Calculated properties

## oxygen vacancy near the a-Al2O3/a-InGa3Zn2O8 interface, 1.1 Å into the amorphous InGa3Zn2O8 from interface 1, total charge 0, reaction: the O vacancy + H2 → 2 H on its cations
RPBE results
remark: one path at one site in one model; not checked against measurements
barrier for the forward reaction: 0.56 eV
reverse barrier: 0.99 eV
ΔE = E_final − E_initial: -0.43 eV

## oxygen vacancy near the a-Al2O3/a-In3GaZn2O8 interface, 2.2 Å into the amorphous Al2O3 from interface 1, total charge +2, reaction: H in the O vacancy + H on a nearby anion → the vacancy + H2
hybrid DFT (HSE06) results
remark: one path at one site in one model; the reactants have a lower arrangement; not checked against measurements
barrier for the forward reaction: 0.93 eV
ΔE = E_final − E_initial: 0.74 eV

## an O vacancy near the interface of amorphous HfO2 on amorphous In3GaZn2O8, 6.0 Å into the amorphous HfO2 from interface 2, total charge +2, reaction: H in the O vacancy + H on a nearby anion → the vacancy + H2
HISS results
remark: one path at one site in one model; not checked against measurements
barrier for the forward reaction: 2.09 eV
reverse barrier: 0.55 eV
ΔE = E_final − E_initial: 1.54 eV

## a Si dangling bond (backed by three O) near the interface of SiO2 on Si(110), 4.3 Å into the amorphous SiO2 from interface 2, total charge 0, reaction: Si• + HF → Si-F + H
RPBE results
remark: one path at one site in one model; the released atom ends up bonded, not free; may include a change elsewhere in the stack; the reactants have a lower arrangement; not checked against measurements
barrier for the forward reaction: 0.07 eV

## gallium dangling bond back-bonded to three nitrogen atoms near the interface of SiO2 on polar GaN faces, 0.7 Å into the GaN from interface 1, the Ga face, (0001), of GaN against SiO2, total charge 0, reaction: Ga• + NH3 → Ga-NH2 + H
LC-ωPBE results
remark: one path at one site in one model; the dangling bond's spin starts on another atom; the released atom ends up bonded, not free; not checked against measurements
barrier for the forward reaction: 1.39 eV
reverse barrier: 0.06 eV
ΔE = E_final − E_initial: 1.33 eV

## single O vacancy near where Al2O3 meets the Ga-terminated (001) face of GaAs, 5.8 Å into the amorphous Al2O3 from interface 1, the upper cation-terminated (001) face of GaAs against Al2O3, total charge +1, reaction: H in the O vacancy → the vacancy + H on a nearby anion
HISS results
remark: one path at one site in one model; an end point may not be fully relaxed; not checked against measurements
barrier for the forward reaction: 2.46 eV
reverse barrier: 0.43 eV
ΔE = E_final − E_initial: 2.02 eV

## a Si dangling bond (backed by two Si and one O) near the interface of SiO2 on Si0.75Ge0.25(001) strained to Si, 0.7 Å into the Si0.75Ge0.25 from interface 2, total charge -1, reaction: Si-H → H in one of that atom's back bonds
HISS results
remark: one path at one site in one model; a carrier stays in the bands, so the reacting atoms have another charge; the same calculation in HSE06 missed its lab check
barrier for the forward reaction: 2.16 eV
reverse barrier: 0.10 eV
ΔE = E_final − E_initial: 2.06 eV

## vacant S site near the amorphous SiO2/monolayer MoS2 interface, 1.5 Å into the monolayer MoS2 from interface 1, total charge 0, reaction: the S vacancy + H2 → 2 H on its cations
HSE06+D3(BJ) results
remark: one path at one site in one model; a higher saddle may be missing; a lower spin state wasn't relaxed; not checked against measurements
barrier for the forward reaction: 0.67 eV
reverse barrier: 1.05 eV

## a C dangling bond (backed by three Si) near the interface of nitrided SiO2 on 4H-SiC(11-20), 0.7 Å into the 4H-SiC from interface 2, total charge 0, reaction: C• + H2 → C-H + H
LC-ωPBE results
remark: one path at one site in one model; the same calculation in HSE06 missed its lab check
barrier for the forward reaction: 0.67 eV
reverse barrier: 0.70 eV
ΔE = E_final − E_initial: -0.03 eV

## O dangling bond (backed by three Hf) near the interface of amorphous HfO2 on monolayer MoS2, 1.8 Å into the amorphous HfO2 from interface 1, total charge 0, reaction: O-H + H′2 → O-H′ + HH′
RPBE results
remark: one path at one site in one model; not checked against measurements
barrier for the forward reaction: 1.01 eV
reverse barrier: 0.93 eV
ΔE = E_final − E_initial: 0.09 eV

## As dangling bond with one As, one Ga and one In back-bond near the Al2O3/As-terminated In0.5Ga0.5As(001) interface, 1.4 Å into the In0.5Ga0.5As from interface 2, the lower As-terminated (001) face of In0.5Ga0.5As against Al2O3, total charge 0, reaction: among the atoms of As• + HF, a step that breaks As-H and forms As-H
RPBE results
remark: one path at one site in one model; a more direct path may be much lower; more than one step, with one saddle converged; not checked against measurements
barrier for the forward reaction: 1.72 eV

## a regular Si-O bond near the interface of amorphous SiO2 on amorphous InGaZnO4 (model 2), 2.1 Å into the amorphous SiO2 from interface 1, total charge 0, reaction: Si-O + a free H atom → Si• + H-O
hybrid DFT (HSE06) results
remark: one path at one site in one model; an end point may not be fully relaxed; a higher saddle may be missing; more than one step, with one saddle converged; the path dips below its start; not checked against measurements
barrier for the forward reaction: 0.84 eV

## near-interfacial oxygen vacancy in the GeO2/Ge(001) system, 0.6 Å into the amorphous GeO2 from interface 1, total charge +1, reaction: among the atoms of Ge-H-Ge, a step that breaks Ge-H and forms Ge-Ge and O-H
DFT (r2SCAN) results
remark: one path at one site in one model; a more direct path may be much lower; may include a change elsewhere in the stack; more than one step, with one saddle converged; not checked against measurements
barrier for the forward reaction: 1.29 eV

## Si dangling-bond defect of the N_2O≡Si type near the interface of Si4O5N2 on Si(001), 4.1 Å into the amorphous Si4O5N2 from interface 1, total charge 0, reaction: Si• + HCl → Si-Cl + H
LC-ωPBE results
remark: one path at one site in one model; the released atom ends up bonded, not free; not checked against measurements
barrier for the forward reaction: 0.15 eV

## regular hafnium-oxygen bond near the interface of amorphous HfO2 on amorphous SiO2, 2.1 Å into the amorphous HfO2 from interface 1, total charge 0, reaction: among the atoms of Hf-O + NH3, a step that breaks Hf-O, Hf-O, Hf-O, Hf-O, Hf-O, Hf-O, Hf-O and N-H and forms Hf-O, Hf-N, Hf-O and O-H
DFT (r2SCAN) results
remark: one path at one site in one model; a more direct path may be much lower; an end point may not be fully relaxed; more than one step, with one saddle converged; not checked against measurements
barrier for the forward reaction: 2.55 eV
reverse barrier: 0.05 eV

## N vacancy near the Si3N4/polar-GaN interfaces, 1.2 Å into the amorphous Si3N4 from interface 1, the Ga face, (0001), of GaN against Si3N4, total charge +1, reaction: the N vacancy + H2 → 2 H on its cations
hybrid DFT (HSE06) results
remark: one path at one site in one model; not checked against measurements
barrier for the forward reaction: 0.50 eV
reverse barrier: 2.36 eV
ΔE = E_final − E_initial: -1.86 eV